DFT results

Calculations on GaAl3BP5 (R3m) with mTASK yield a calculated min. direct gap of 1.717 eV.
With r²SCAN+D3(BJ)-ATM, we obtain for cubic Sr<sub>2</sub>RuH<sub>6</sub> (No. 225) (+3% (001) biaxial strain, out-of-plane dimension fixed) (remark: without LO-TO splitting) a top zone-centre optical mode of 1772 cm-1.
Calculations on monoclinic Na<sub>3</sub>AgBr<sub>3</sub>I (No. 8) with RS-DDH yield a calculated min. direct gap of 5.660 eV.
With DFT (LDA), we obtain for SrMg2H6 (P-31m) a m<sub>e</sub>* of 0.49 m_0.
With DFT-PBEsol, we obtain for monoclinic Ag<sub>2</sub>SnPbBr<sub>6</sub> (No. 8) a ρ of 4.854 g cm⁻³, an average nearest-neighbor distance of 2.737 Å, a cell parameter a of 11.79 Å, a lattice parameter b of 8.746 Å, a c-axis lattice parameter of 7.710 Å and a conventional unit-cell parameter β of 118.6 °.
With DFT-HSE06, we obtain for monoclinic PbHgTeSe (No. 8) (remark: doubtful) a m<sub>e</sub>* of 0.26 m_0.
With AM05, we obtain for triclinic Ni<sub>3</sub>V<sub>2</sub>O<sub>8</sub> (No. 2) a net magnetization of 0.31 μB per atom.
With WC, we obtain for rhombohedral Hf<sub>3</sub>N (No. 167) a calculated band gap of 0.00 eV.
With PBEsol+SOC, we obtain for cubic Ni<sub>7</sub>Ge (No. 225) a net magnetization of 0.31 μB per atom.
Calculations on trigonal BaHfV<sub>2</sub>O<sub>8</sub> (No. 164) with DFT (LDA) yield a cell volume per atom of 15.9 Å³ per atom.
With TASK, we obtain for tetragonal Al<sub>3</sub>AsSb<sub>2</sub> (No. 119) (-3% [001] uniaxial strain) a calculated band gap of 1.91 eV.
With HISS, we obtain for tetragonal ordered WGe<sub>0.5</sub>Si<sub>1.5</sub> (No. 129) a calculated band gap of 0.00 eV.
With DFT-r2SCAN, we obtain for rhombohedral YSc<sub>5</sub>AlN<sub>7</sub> (No. 160) (-2% [1-100] uniaxial strain) an energy relative to the unstrained structure of 5.245 meV atom⁻¹ and a uniaxial tensile stress (negative in compression) of -7.482 GPa.
Calculations on rhombohedral SrAgZnGa (No. 160) with DFT-HSE06 yield a density of electronic states g(E) within roughly 0.2 eV on either side of the Fermi level of 0.375 states/eV per atom, an average v<sub>F</sub> of 6.340 10⁵ m/s, a G<sub>VRH</sub> of 20.33 GPa, a Hill-averaged Young's modulus of 52.49 GPa, a c<sub>11</sub> of 94.34 GPa and a c<sub>12</sub> of 30.00 GPa.
Calculations on orthorhombic ordered Al<sub>0.5</sub>In<sub>0.5</sub>P<sub>0.25</sub>As<sub>0.25</sub>Sb<sub>0.5</sub> (No. 42) with DFT-HSE06 (remark: without LO-TO splitting) yield a top zone-centre optical mode of 366 cm-1.
With PBEsol+SOC, we obtain for tetragonal NbVAu<sub>2</sub> (No. 123) (remark: doubtful: it includes the strain energy of another functional's geometry) a mixing energy relative to NbAu and VAu in the P4/mmm structure of 14.44 meV atom⁻¹.
With AM05, we obtain for tetragonal Sc<sub>2</sub>RuIr (No. 123) (remark: doubtful) a density of electronic states g(E) within roughly 0.2 eV on either side of the Fermi level of 0.471 states/eV per atom and an average v<sub>F</sub> of 6.034 10⁵ m/s.
With DFT-HSE06, we obtain for tetragonal CuAuZnGeS<sub>4</sub> (No. 82) a calculated min. direct gap of 1.546 eV.
With DFT-HSE06, we obtain for Pd3Cu2Ge (Cmmm) (-2% uniaxial strain along [010]) (remark: without LO-TO splitting) a top zone-centre optical mode of 214 cm-1.
With r²SCAN+SOC, we obtain for tetragonal HfTiNbN<sub>3</sub> (No. 107) a cell volume per atom of 10.8 Å³ per atom.
Calculations on trigonal Sr<sub>3</sub>Ga<sub>3</sub>Ge<sub>2</sub>SbO<sub>14</sub> (No. 150) (-1.5% equibiaxial strain in (0001)) with DD-RSH-CAM yield a calculated band gap of 7.19 eV.
Calculations on trigonal HfZr<sub>2</sub>C<sub>3</sub> (No. 156) (-1.6% equibiaxial strain in (0001)) with LDA (VWN) yield a calculated min. direct gap of 0.403 eV.
Calculations on tetragonal PdNi<sub>2</sub>Al<sub>3</sub> (No. 123) with DFT-HSE06 yield a density of electronic states g(E) within roughly 0.2 eV on either side of the Fermi level of 0.295 states/eV per atom.
Calculations on orthorhombic ordered Ge<sub>0.5</sub>Si<sub>2.5</sub>C (No. 38) (at the lattice parameters of SnSi<sub>5</sub>C<sub>2</sub>) with DFT-r2SCAN yield an average nearest-neighbor distance of 2.084 Å and a Ge-site bond length averaged over the 4 nearest neighbours of 2.371 Å.
Calculations on orthorhombic Cs<sub>2</sub>TiSe<sub>3</sub> (No. 63) (+2% equibiaxial strain in (010)) with DFT-r2SCAN yield a calculated band gap of 1.38 eV.
Calculations on tetragonal ordered Mg<sub>0.8</sub>Hg<sub>0.2</sub>O (No. 87) with WC yield a harmonic average of the effective mass of holes over crystal directions of 1.737 m_0.
With DFT-r2SCAN, we obtain for trigonal Ti<sub>2</sub>NiAl<sub>3</sub> (No. 156) (remark: without LO-TO splitting) a top zone-centre optical mode of 348 cm-1.
Calculations on Sc2CuAl3 (P-6m2) with DFT-PBEsol (remark: without LO-TO splitting) yield a top zone-centre optical mode of 403 cm-1.
Calculations on monoclinic ordered PbCdS<sub>0.5</sub>Se<sub>1.5</sub> (No. 6) (shear strain of +2.4% between the [001] and [010] directions) with DFT-r2SCAN yield an energy relative to the unstrained structure of 1.003 meV atom⁻¹ and a shear stress of 0.527 GPa.
With DFT-r2SCAN, we obtain for TiMoAl4 (Amm2) a density of electronic states g(E) within roughly 0.2 eV on either side of the Fermi level of 0.574 states/eV per atom, an unscreened plasma energy averaged over polarisation directions of 3.847 eV and a ρ × λ (directional average) of 13.79 10⁻¹⁶ Ω m².
Calculations on tetragonal TiSnTe<sub>4</sub> (No. 82) with PET-OMAD-S (machine-learned potential) yield a cell volume per atom of 33.4 Å³ per atom.
Experiment gives unstrained CaMoO4 (H0_4, I41/a) a = 5.24, c = 11.46 Å. Experiment gives unstrained CaMoO4 (powellite, I41/a) a density of 4.23 g/cm³ (specific gravity of mineral). With DFT-HSE06, we obtain for scheelite-type CaMoO<sub>4</sub> (-1.5% [110] uniaxial strain) a c-axis lattice parameter of 11.50 Å, a ρ of 4.247 g cm⁻³, an average nearest-neighbor distance of 1.876 Å, a minimum first-shell distance around Mo of 1.760 Å, a maximum distance from Mo to its first-shell neighbors of 1.764 Å and a mean transverse strain ε<sub>trans</sub> of 0.456 %.